Simulation summary

[r2SCAN] polar Pca2₁ Hf0.5Zr0.5O2 containing Al on 6.25% of cation sites together with compensating O-site vacancies on 1.56% of O sites, (001) film at -2% biaxial strain, one quasi-random Hf15Zr15Al2O63 cell, single domain, axis 1 the long one and 3 along the polarization as counted from fluorite (remark: not checked against measurements): d33,eff of a clamped film along the film normal = -1.89 pm/V
[r2SCAN] rhodium aluminide (RhAl) [Pm-3m], unsupported (111) film with a thickness of 3.01 nm, made, 35 atomic layers, both faces Al-terminated, 300 K, current along [10-1], by projection on atomic spheres: relative contribution of atomic layer 1 from the top (aluminum) to the ballistic conductance = 1.9 %, relative contribution of atomic layer 2 from the top (rhodium) to the ballistic conductance = 8.1 %, relative contribution of atomic layer 3 from the top (aluminum) to the ballistic conductance = 0.9 %, relative contribution of atomic layer 4 from the top (rhodium) to the ballistic conductance = 4.7 %, relative contribution of atomic layer 5 from the top (aluminum) to the ballistic conductance = 0.4 %, relative contribution of atomic layer 6 from the top (rhodium) to the ballistic conductance = 4.5 %
[HSE06] Al7GaN8 [Cm], carbon interstitial defect, an ordered alloy (remark: a lower state may be missing; the host's gap may be too narrow; this method missed its lab check): (0/-1) defect level above the top of the valence band = 3.53 eV, (0/-1) defect level below the bottom of the conduction band = 1.70 eV, (-1/-2) defect level above the top of the valence band = 4.40 eV, (-1/-2) defect level below the bottom of the conduction band = 0.83 eV
[rev-vdW-DF2//r2SCAN+rVV10] bare Mo(110), reaction MoO2Cl2 → MoO2Cl* + Cl* at a full inhibitor layer of 3-hexyne (bound by hexyne → C6H9* + ½ H2; 3.3 per nm²), less one molecule per cell,, 1.54 nm² cell (remark: not checked against measurements; other bonds change too): energy change of reaction from isolated reactants to adsorbed products = -4.15 eV
[HSE06] sinoite (disilicon dinitride oxide), cerium atom occupying a silicon lattice site (remark: a further charge may be stable; not checked against measurements): most positive stable charge state = 1 e, lowest stable defect charge state = -3 e
[HISS + one-dimensional multiphonon theory with HSE06 coupling] c-elemental silicon, manganese interstitial defect, net spin 4 μB at charge +1 and 3 μB at charge 0 (remark: from an extrapolated curve; near or past the s-wave limit, so it only shows fast capture; such values missed their lab check badly, and real capture can be far faster): direct multiphonon-emission cross section for conduction-band electron capture at room temperature, q = +1 = 3.1e-13 cm²
[a collision-limit estimate on ωB97M-V//PBE0-D3(BJ)] the gas-phase reaction Cu(nacnac)(PF3) → Cu(nacnac) + PF3, nacnac: N,N'-dimethyl-2,4-pentanediiminato (remark: not checked against measurements): log10 k∞ (s⁻¹), upper bound, 200 °C = 5.6, log10 k∞ (s⁻¹), upper bound, 300 °C = 7.8, log10 k∞ (s⁻¹), upper bound, 400 °C = 9.4
[CCSD(T)//ωB97X-D3(BJ)] gas-phase dissociative electron attachment e⁻ + GeH(OMe) → Ge(OMe)⁻ + H (remark: not checked against measurements): thermodynamic threshold energy at 0 K = 2.24 eV